First-principles data

## gaseous Ir(CO)4, name: tetracarbonyliridium
G0W0@ωB97X-D3(BJ)//ωB97X-D3(BJ) results
remark: not checked against measurements
electron binding energy of occupied level 7, numbered downward from the highest with degenerate levels taken together: 16.0 eV
electron binding energy of occupied level 8, numbered downward from the highest with degenerate levels taken together: 16.3 eV
electron binding energy of occupied level 9, numbered downward from the highest with degenerate levels taken together: 16.7 eV
electron binding energy of occupied level 10, numbered downward from the highest with degenerate levels taken together: 17.2 eV
electron binding energy of occupied level 11, numbered downward from the highest with degenerate levels taken together: 17.6 eV
electron binding energy of occupied level 12, numbered downward from the highest with degenerate levels taken together: 19.2 eV

## gaseous BCl2(O2CH), name: dichloro(formato)borane
G0W0@ωB97X-D3(BJ)//ωB97X-D3(BJ) results
electron binding energy of occupied level 7, numbered downward from the highest with degenerate levels taken together: 14.7 eV
electron binding energy of occupied level 8, numbered downward from the highest with degenerate levels taken together: 15.3 eV
electron binding energy of occupied level 9, numbered downward from the highest with degenerate levels taken together: 16.8 eV
electron binding energy of occupied level 10, numbered downward from the highest with degenerate levels taken together: 16.9 eV
electron binding energy of occupied level 11, numbered downward from the highest with degenerate levels taken together: 17.7 eV
electron binding energy of occupied level 12, numbered downward from the highest with degenerate levels taken together: 19.1 eV

## gaseous Rh(thd), name: (2,2,6,6-tetramethyl-3,5-heptanedionato)rhodium
G0W0@ωB97X-D3(BJ)//ωB97X-D3(BJ) results
remark: not checked against measurements; a ground state's spin is unsure; spin-contaminated
electron binding energy of occupied level 7, numbered downward from the highest with degenerate levels taken together: 11.7 eV
electron binding energy of occupied level 8, numbered downward from the highest with degenerate levels taken together: 12.6 eV
electron binding energy of occupied level 9, numbered downward from the highest with degenerate levels taken together: 12.7 eV
electron binding energy of occupied level 10, numbered downward from the highest with degenerate levels taken together: 12.9 eV
electron binding energy of occupied level 11, numbered downward from the highest with degenerate levels taken together: 13.0 eV
electron binding energy of occupied level 12, numbered downward from the highest with degenerate levels taken together: 13.1 eV

## gaseous ReF2, name: rhenium difluoride
G0W0@ωB97X-D3(BJ)//ωB97X-D3(BJ) results
remark: not checked against measurements
electron binding energy of occupied level 7, numbered downward from the highest with degenerate levels taken together: 15.4 eV
electron binding energy of occupied level 8, numbered downward from the highest with degenerate levels taken together: 16.0 eV
electron binding energy of occupied level 9, numbered downward from the highest with degenerate levels taken together: 16.5 eV
electron binding energy of occupied level 10, numbered downward from the highest with degenerate levels taken together: 35.0 eV
electron binding energy of occupied level 11, numbered downward from the highest with degenerate levels taken together: 35.5 eV

## gaseous Co(EtCp)(OH), name: (ethylcyclopentadienyl)(hydroxo)cobalt
G0W0@ωB97X-D3(BJ)//ωB97X-D3(BJ) results
remark: not checked against measurements
electron binding energy of occupied level 7, numbered downward from the highest with degenerate levels taken together: 10.4 eV
electron binding energy of occupied level 8, numbered downward from the highest with degenerate levels taken together: 10.4 eV
electron binding energy of occupied level 9, numbered downward from the highest with degenerate levels taken together: 10.7 eV
electron binding energy of occupied level 10, numbered downward from the highest with degenerate levels taken together: 10.9 eV
electron binding energy of occupied level 11, numbered downward from the highest with degenerate levels taken together: 12.0 eV
electron binding energy of occupied level 12, numbered downward from the highest with degenerate levels taken together: 12.2 eV

## gaseous Pt(OAc)2, name: bis(acetato)platinum
G0W0@ωB97X-D3(BJ)//ωB97X-D3(BJ) results
remark: not checked against measurements
electron binding energy of occupied level 7, numbered downward from the highest with degenerate levels taken together: 12.0 eV
electron binding energy of occupied level 8, numbered downward from the highest with degenerate levels taken together: 12.3 eV
electron binding energy of occupied level 9, numbered downward from the highest with degenerate levels taken together: 12.7 eV
electron binding energy of occupied level 10, numbered downward from the highest with degenerate levels taken together: 13.5 eV
electron binding energy of occupied level 11, numbered downward from the highest with degenerate levels taken together: 14.4 eV
electron binding energy of occupied level 12, numbered downward from the highest with degenerate levels taken together: 14.8 eV

## gaseous ZrOF, name: fluorooxozirconium
G0W0@ωB97X-D3(BJ)//ωB97X-D3(BJ) results
remark: not checked against measurements
electron binding energy of occupied level 7, numbered downward from the highest with degenerate levels taken together: 34.3 eV
electron binding energy of occupied level 8, numbered downward from the highest with degenerate levels taken together: 38.1 eV
electron binding energy of occupied level 9, numbered downward from the highest with degenerate levels taken together: 38.8 eV

## gaseous Sn(tBu), name: (tert-butyl)tin
G0W0@ωB97X-D3(BJ)//ωB97X-D3(BJ) results
remark: not checked against measurements
electron binding energy of occupied level 7, numbered downward from the highest with degenerate levels taken together: 13.2 eV
electron binding energy of occupied level 8, numbered downward from the highest with degenerate levels taken together: 13.7 eV
electron binding energy of occupied level 9, numbered downward from the highest with degenerate levels taken together: 15.0 eV
electron binding energy of occupied level 10, numbered downward from the highest with degenerate levels taken together: 15.8 eV
electron binding energy of occupied level 11, numbered downward from the highest with degenerate levels taken together: 18.0 eV
electron binding energy of occupied level 12, numbered downward from the highest with degenerate levels taken together: 22.2 eV

## gaseous YBr2(NH2), name: amidodibromoyttrium
G0W0@ωB97X-D3(BJ)//ωB97X-D3(BJ) results
remark: not checked against measurements
electron binding energy of occupied level 7, numbered downward from the highest with degenerate levels taken together: 16.3 eV
electron binding energy of occupied level 8, numbered downward from the highest with degenerate levels taken together: 22.9 eV
electron binding energy of occupied level 9, numbered downward from the highest with degenerate levels taken together: 25.8 eV
electron binding energy of occupied level 10, numbered downward from the highest with degenerate levels taken together: 33.4 eV

## gaseous MoCl2(OMe), name: dichloro(methoxo)molybdenum
G0W0@ωB97X-D3(BJ)//ωB97X-D3(BJ) results
remark: not checked against measurements
electron binding energy of occupied level 7, numbered downward from the highest with degenerate levels taken together: 11.9 eV
electron binding energy of occupied level 8, numbered downward from the highest with degenerate levels taken together: 12.3 eV
electron binding energy of occupied level 9, numbered downward from the highest with degenerate levels taken together: 12.5 eV
electron binding energy of occupied level 10, numbered downward from the highest with degenerate levels taken together: 12.7 eV
electron binding energy of occupied level 11, numbered downward from the highest with degenerate levels taken together: 12.9 eV
electron binding energy of occupied level 12, numbered downward from the highest with degenerate levels taken together: 13.1 eV

## gaseous CHF2, name: difluoromethyl radical
G0W0@ωB97X-D3(BJ)//ωB97X-D3(BJ) results
remark: not checked against measurements
electron binding energy of occupied level 7, numbered downward from the highest with degenerate levels taken together: 18.7 eV
electron binding energy of occupied level 8, numbered downward from the highest with degenerate levels taken together: 19.8 eV
electron binding energy of occupied level 9, numbered downward from the highest with degenerate levels taken together: 19.9 eV
electron binding energy of occupied level 10, numbered downward from the highest with degenerate levels taken together: 23.2 eV
electron binding energy of occupied level 11, numbered downward from the highest with degenerate levels taken together: 23.7 eV
electron binding energy of occupied level 12, numbered downward from the highest with degenerate levels taken together: 38.6 eV

## gaseous Ru(CO)3(OH2), name: aquatricarbonylruthenium
G0W0@ωB97X-D3(BJ)//ωB97X-D3(BJ) results
remark: not checked against measurements
electron binding energy of occupied level 7, numbered downward from the highest with degenerate levels taken together: 15.1 eV
electron binding energy of occupied level 8, numbered downward from the highest with degenerate levels taken together: 15.5 eV
electron binding energy of occupied level 9, numbered downward from the highest with degenerate levels taken together: 17.3 eV
electron binding energy of occupied level 10, numbered downward from the highest with degenerate levels taken together: 18.3 eV
electron binding energy of occupied level 11, numbered downward from the highest with degenerate levels taken together: 18.6 eV
electron binding energy of occupied level 12, numbered downward from the highest with degenerate levels taken together: 21.0 eV

## gaseous Mn2(CO)10, name: dimanganese decacarbonyl
G0W0@ωB97X-D3(BJ)//ωB97X-D3(BJ) results
remark: not checked against measurements
electron binding energy of occupied level 7, numbered downward from the highest with degenerate levels taken together: 14.8 eV
electron binding energy of occupied level 8, numbered downward from the highest with degenerate levels taken together: 15.0 eV
electron binding energy of occupied level 9, numbered downward from the highest with degenerate levels taken together: 15.7 eV
electron binding energy of occupied level 10, numbered downward from the highest with degenerate levels taken together: 16.0 eV
electron binding energy of occupied level 11, numbered downward from the highest with degenerate levels taken together: 16.4 eV
electron binding energy of occupied level 12, numbered downward from the highest with degenerate levels taken together: 16.7 eV

## gaseous MoOBr3, name: tribromooxomolybdenum
G0W0@ωB97X-D3(BJ)//ωB97X-D3(BJ) results
remark: not checked against measurements
electron binding energy of occupied level 7, numbered downward from the highest with degenerate levels taken together: 12.0 eV
electron binding energy of occupied level 8, numbered downward from the highest with degenerate levels taken together: 12.3 eV
electron binding energy of occupied level 9, numbered downward from the highest with degenerate levels taken together: 12.6 eV
electron binding energy of occupied level 10, numbered downward from the highest with degenerate levels taken together: 12.9 eV
electron binding energy of occupied level 11, numbered downward from the highest with degenerate levels taken together: 13.2 eV
electron binding energy of occupied level 12, numbered downward from the highest with degenerate levels taken together: 13.2 eV

## gaseous Mn(CF3)(CO)4, name: tetracarbonyl(trifluoromethyl)manganese
G0W0@ωB97X-D3(BJ)//ωB97X-D3(BJ) results
remark: not checked against measurements
electron binding energy of occupied level 7, numbered downward from the highest with degenerate levels taken together: 15.2 eV
electron binding energy of occupied level 8, numbered downward from the highest with degenerate levels taken together: 15.3 eV
electron binding energy of occupied level 9, numbered downward from the highest with degenerate levels taken together: 16.2 eV
electron binding energy of occupied level 10, numbered downward from the highest with degenerate levels taken together: 16.2 eV
electron binding energy of occupied level 11, numbered downward from the highest with degenerate levels taken together: 16.6 eV
electron binding energy of occupied level 12, numbered downward from the highest with degenerate levels taken together: 17.0 eV

## gaseous AsMe2, name: dimethylarsenic
G0W0@ωB97X-D3(BJ)//ωB97X-D3(BJ) results
remark: not checked against measurements
electron binding energy of occupied level 7, numbered downward from the highest with degenerate levels taken together: 17.2 eV
electron binding energy of occupied level 8, numbered downward from the highest with degenerate levels taken together: 18.2 eV
electron binding energy of occupied level 9, numbered downward from the highest with degenerate levels taken together: 22.3 eV
electron binding energy of occupied level 10, numbered downward from the highest with degenerate levels taken together: 23.3 eV